third intermediate in the aqueous cleavage of the Si-N bond of Si(NHSiH3)(NH2)2-NH2 (a cluster model of silicon nitride) by HF with H3PO4, 3 further explicit waters, etchant at 1 mol/L, its parts already together, associative path; at this point: adduct | ωB97M-V/SMD//B3LYP-D4 | Si(central)–N(leaving) Wiberg index: 0.47 | q_IAO(central Si): 1.77 e | leaving-nitrogen IAO charge: -0.76 e
second reaction intermediate of Si–N bond cleavage by H2O, assisted by H3PO4, in the Si(NHSiH3)(NH2)2-NH2 cluster model of silicon nitride in water, 3 further explicit waters, etchant at 1 mol/L, associative path; at this point: adduct | ωB97M-V/SMD//B3LYP-D4 | Si(central)–N(leaving) Wiberg index: 0.75 | leaving-nitrogen IAO charge: -1.01 e
fifth intermediate in the aqueous cleavage of the Si-N bond of Si(NH2)2(OH)-NHSiH3 (a cluster model of silicon nitride) by water, 6 further explicit waters, in pure water, associative path; at this point: adduct | ωB97M-V/SMD//B3LYP-D4 | Si(central)–N(leaving) Wiberg index: 0.40 | q_IAO(central Si): 1.75 e | leaving-nitrogen IAO charge: -0.93 e
the third transition state in the aqueous cleavage of the Si-N bond of Si(NH2)2(OH)-NH2 (a cluster model of silicon nitride) by two HF, 3 further explicit waters, etchant at 1 mol/L, its parts already together, associative path; at this point: Si-N breaks | ωB97M-V/SMD//B3LYP-D4 | Si(central)–N(leaving) Wiberg index: 0.07 | q_IAO(central Si): 1.93 e | leaving-nitrogen IAO charge: -0.86 e
the third transition state in the aqueous cleavage of the Si-N bond of Si(NHSiH3)F2-NHSiH3 (a cluster model of silicon nitride) by two HF, 3 further explicit waters, etchant at 1 mol/L, its parts already together, associative path; at this point: H transfer | ωB97M-V/SMD//B3LYP-D4 | Si(central)–N(leaving) Wiberg index: 0.57 | q_IAO(central Si): 1.96 e | leaving-nitrogen IAO charge: -0.97 e
the third transition state in the aqueous cleavage of the Si-N bond of Si(NH2)2-NH in the ring Si(NH2)2NH(SiH2NH)3 (a cluster model of silicon nitride) by HF2⁻, 3 further explicit waters, etchant at 1 mol/L, associative path; at this point: Si-N breaks | ωB97M-V/SMD//B3LYP-D4 | Si(central)–N(leaving) Wiberg index: 0.19 | q_IAO(central Si): 1.81 e | leaving-nitrogen IAO charge: -0.99 e